Simulation summary

compound; space group; case; functional; remark; common logarithm of the equilibrium pair formation constant at 100 °C (pairs over the product of unbound solutes, each normalised per host atom, at infinite dilution); common logarithm of the equilibrium pair formation constant at 400 °C (pairs over the product of unbound solutes, each normalised per host atom, at infinite dilution)
Cu; Fm3̄m; pair of substitutional silicon (replacing copper) and interstitial carbon atoms, supercell with 108 lattice sites; PBEsol on rescaled r²SCAN geometries; "not checked against measurements; only an order of magnitude, with no vibrational entropy"; 1.9; 1.7
Al; Fm3̄m; pair of substitutional silicon (replacing aluminum) and interstitial nitrogen atoms, supercell with 108 lattice sites; RPBE on rescaled r²SCAN geometries; "not checked against measurements; takes r2SCAN's k-mesh correction, which is too large for this functional; only an order of magnitude, with no vibrational entropy"; 1.6; 1.4